Crystal, Space group, Theory, Remark, B/G, Compressional wave velocity [km s⁻¹], Speed of sound (transverse waves) [km s⁻¹], Average sound velocity [km s⁻¹], θ_Debye [K], Minimum lattice thermal conductivity [W/(m·K)]
Mg7Zr, I4/mmm, r²SCAN, "metallic, and in good metals electrons carry most of the heat", 1.48, 6.02, 3.59, 3.97, 420, 0.93
CoFeGa2Ir2Ti2, P-4m2, r²SCAN, "metallic, and in good metals electrons carry most of the heat", 2.03, 5.66, 3.09, 3.44, 432, 1.2
Ti3Co4Cu, R-3m, r²SCAN, "metallic, and in good metals electrons carry most of the heat", 2.08, 6.10, 3.30, 3.69, 473, 1.3
CsHoS4Si, P212121, r²SCAN+rVV10, -, 1.89, 3.48, 1.94, 2.16, 216, 0.46
Ba3Au2Si4, C2/m, r²SCAN, "metallic, and in good metals electrons carry most of the heat", 1.85, 4.02, 2.25, 2.51, 250, 0.53
Cr3MoV4, Pmmm, r²SCAN, "metallic, and in good metals electrons carry most of the heat", 1.95, 5.61, 3.10, 3.45, 436, 1.2
O4PrSb, P21/c, r²SCAN, -, 1.70, 5.01, 2.87, 3.19, 391, 1.0
Ge4HoRh6, P-6m2, r²SCAN, "metallic, and in good metals electrons carry most of the heat", 2.42, 5.40, 2.79, 3.12, 374, 0.99
AlNiY, Pnma, r²SCAN, "metallic, and in good metals electrons carry most of the heat", 2.61, 5.28, 2.66, 2.98, 339, 0.86
Mg3Sc, Fm-3m, r²SCAN, "metallic, and in good metals electrons carry most of the heat", 1.47, 6.36, 3.80, 4.20, 444, 0.98
P4ScY3, P2/c, r²SCAN, "metallic, and in good metals electrons carry most of the heat", 1.43, 6.57, 3.95, 4.37, 465, 1.0
CaSc5S6, C2/m, r²SCAN, "metallic, and in good metals electrons carry most of the heat", 1.67, 7.14, 4.12, 4.57, 516, 1.2
Ni9Si2Ti, P4/mmm, r²SCAN, "metallic, and in good metals electrons carry most of the heat", 2.14, 6.78, 3.63, 4.06, 548, 1.6
AuRh4Ti3, R-3m, r²SCAN, "metallic, and in good metals electrons carry most of the heat", 7.34, 4.84, 1.64, 1.87, 227, 0.75
CHf8N4, R-3m, r²SCAN, "metallic, and in good metals electrons carry most of the heat", 1.97, 5.09, 2.80, 3.12, 382, 1.0
RbY3F10, Fm-3m, r²SCAN, -, 2.05, 5.84, 3.17, 3.54, 438, 1.2
Li3SmSb2, P-3m1, r²SCAN, -, 1.28, 4.23, 2.62, 2.89, 307, 0.67
MnNi6Al5, Cmmm, r²SCAN, "metallic, and in good metals electrons carry most of the heat", 2.28, 6.56, 3.45, 3.86, 504, 1.4
Co2HfMn, P4/mmm, r²SCAN, "metallic, and in good metals electrons carry most of the heat", 1.69, 5.29, 3.04, 3.38, 420, 1.1
In3IrSi2Y3, P-62m, r²SCAN, "metallic, and in good metals electrons carry most of the heat", 1.49, 4.96, 2.95, 3.27, 350, 0.78
Co4Mn3Ti, Im-3m, r²SCAN, "metallic, and in good metals electrons carry most of the heat", 1.76, 6.51, 3.70, 4.11, 535, 1.5
Ge5La8S, I-4, r²SCAN, "metallic, and in good metals electrons carry most of the heat", 2.07, 3.76, 2.04, 2.28, 221, 0.46
Ag2Au9Sn, P4/mmm, r²SCAN, "metallic, and in good metals electrons carry most of the heat", 12.5, 2.96, 0.80, 0.91, 103, 0.37
F6LiMoSr, P312, r²SCAN+U, -, 2.69, 4.71, 2.35, 2.63, 322, 0.88
CoMo5Ta6, Immm, r²SCAN, "metallic, and in good metals electrons carry most of the heat", 2.34, 5.14, 2.68, 3.00, 352, 0.91
L12 Ir3Pa, -, r²SCAN, "metallic, and in good metals electrons carry most of the heat", 1.99, 4.80, 2.63, 2.93, 341, 0.85
Ag4Al4Mg3, Immm, r²SCAN, "metallic, and in good metals electrons carry most of the heat", 3.10, 4.69, 2.22, 2.50, 280, 0.72
C2In2Nb3Zr, P3m1, r²SCAN, "metallic, and in good metals electrons carry most of the heat", 1.60, 6.08, 3.55, 3.94, 462, 1.1
B2O6Sr3, Pnnm, r²SCAN, -, 2.48, 5.75, 2.95, 3.30, 403, 1.1
P3ScSr3, Pnma, r²SCAN+rVV10, -, 1.77, 4.88, 2.77, 3.08, 303, 0.63
CaFe2O6S2Sr4, P-4m2, r²SCAN, -, 2.24, 5.62, 2.97, 3.32, 385, 0.98
HfTaO3N, P21, r²SCAN, -, 2.03, 6.18, 3.37, 3.76, 501, 1.4